non-crystalline Ga-Zn oxide of metal composition Ga:Zn = 5:1, O atom (bonded to 3 Ga; 2.89 Å from the defect) at interstitial H (charge -1; as a hydroxyl; nearest metals Ga at 2.4 Å, Ga at 2.6 Å, Zn at 2.6 Å, Ga at 2.7 Å and Zn at 2.9 Å); DFT (r2SCAN) (remark: not checked against measurements; a learned potential made the glass; metals trap two of the electrons; includes a lasting rearrangement of the glass; without the cell's charged background, about 0.2 eV higher per unit of positive charge; with the core hole its sign may differ); initial-state O 1s binding-energy shift (relative to its element's mean in the defect-free film) 0.20 eV; initial-state O 1s binding-energy shift (relative to the same atom without the defect) 0.14 eV
non-crystalline In-Zn oxide of metal composition In:Zn = 1:2, O atom (bonded to 3 In; to 2 In and 2 Zn without the defect; 2.24 Å from the defect) at interstitial H (charge +1; as a hydroxyl; nearest metals In at 2.5 Å, In at 2.5 Å, In at 2.6 Å, In at 2.7 Å and In at 3.5 Å); DFT (r2SCAN) (remark: not checked against measurements; a learned potential made the glass; includes a lasting rearrangement of the glass; without the cell's charged background, about 0.2 eV higher per unit of positive charge; with the core hole its sign may differ); initial-state O 1s binding-energy shift (relative to its element's mean in the defect-free film) -0.17 eV; initial-state O 1s binding-energy shift (relative to the same atom without the defect) -0.04 eV
amorphous In-Ga oxide (In:Ga = 2:1), O atom (bonded to 2 In and 2 Ga; 2.85 Å from the defect) at an O vacancy holding two H (charge +2; as one H on metal and a hydroxyl; the missing O was bonded to 2 In and 2 Ga; nearest metals Ga at 1.9 Å, In at 2.2 Å, In at 2.3 Å, Ga at 3.3 Å and Ga at 3.5 Å); DFT (r2SCAN) (remark: not checked against measurements; a learned potential made the glass; without the cell's charged background, about 0.2 eV higher per unit of positive charge; with the core hole its sign may differ); initial-state O 1s binding-energy shift (relative to its element's mean in the defect-free film) 0.41 eV; initial-state O 1s binding-energy shift (relative to the same atom without the defect) 0.02 eV
amorphous Ga-Zn oxide (Ga:Zn = 1:1), O atom (bonded to 1 Ga and 2 Zn; 3.66 Å from the defect) at an O vacancy holding one H (charge +1; as H on metal; the missing O was bonded to 1 Ga and 3 Zn; nearest metals Zn at 1.7 Å, Zn at 2.0 Å, Ga at 2.1 Å, Zn at 2.9 Å and Ga at 3.4 Å); DFT (r2SCAN) (remark: not checked against measurements; a learned potential made the glass; without the cell's charged background, about 0.2 eV higher per unit of positive charge; with the core hole its sign may differ); initial-state O 1s binding-energy shift (relative to its element's mean in the defect-free film) -0.36 eV; initial-state O 1s binding-energy shift (relative to the same atom without the defect) 0.11 eV
non-crystalline In–Ga–Zn oxide with [In]:[Ga]:[Zn] = 1:4:1, O atom (bonded to 1 In and 2 Ga; 3.15 Å from the defect) at an O vacancy holding one H (charge -1; as H on metal; the missing O was bonded to 2 Ga; nearest metals Ga at 1.9 Å, Ga at 2.3 Å, Zn at 2.6 Å, Ga at 2.9 Å and Zn at 3.0 Å); DFT (r2SCAN) (remark: not checked against measurements; a learned potential made the glass; metals trap two of the electrons, and in HSE06 such forms are almost never as stable as charge +1; without the cell's charged background, about 0.2 eV higher per unit of positive charge; with the core hole its sign may differ); initial-state O 1s binding-energy shift (relative to its element's mean in the defect-free film) -0.09 eV; initial-state O 1s binding-energy shift (relative to the same atom without the defect) 0.08 eV
amorphous InGaZnO₄ quenched at 3 K/ps, O atom (bonded to 2 In and 2 Zn; 3.81 Å from the defect) at interstitial H (charge +1; as a hydroxyl; nearest metals Ga at 2.3 Å, Ga at 2.6 Å, In at 2.8 Å, Zn at 2.9 Å and In at 3.0 Å); DFT (r2SCAN) (remark: not checked against measurements; a learned potential made the glass; includes a lasting rearrangement of the glass; without the cell's charged background, about 0.2 eV higher per unit of positive charge; with the core hole its sign may differ); initial-state O 1s binding-energy shift (relative to its element's mean in the defect-free film) 0.20 eV; initial-state O 1s binding-energy shift (relative to the same atom without the defect) 0.04 eV
non-crystalline Ga-Zn oxide of metal composition Ga:Zn = 2:1, O atom (bonded to 2 Ga and 1 Zn; 3.71 Å from the defect) at an O vacancy (charge 0; the missing O was bonded to 2 Ga and 1 Zn; nearest metals Ga at 1.5 Å, Ga at 1.6 Å, Zn at 3.3 Å, Ga at 3.3 Å and Ga at 3.5 Å); DFT (r2SCAN) (remark: not checked against measurements; a learned potential made the glass; with the core hole its sign may differ); initial-state O 1s binding-energy shift (relative to its element's mean in the defect-free film) 0.27 eV; initial-state O 1s binding-energy shift (relative to the same atom without the defect) 0.09 eV
non-crystalline In-Zn oxide of metal composition In:Zn = 2:1, O atom (bonded to 4 Zn; 2.84 Å from the defect) at an O vacancy holding one H (charge +1; as H on metal; the missing O was bonded to 3 In and 1 Zn; nearest metals In at 2.0 Å, Zn at 2.2 Å, In at 2.2 Å, In at 2.7 Å and Zn at 3.3 Å); DFT (r2SCAN) (remark: not checked against measurements; a learned potential made the glass; without the cell's charged background, about 0.2 eV higher per unit of positive charge; with the core hole its sign may differ); initial-state O 1s binding-energy shift (relative to its element's mean in the defect-free film) -0.19 eV; initial-state O 1s binding-energy shift (relative to the same atom without the defect) 0.19 eV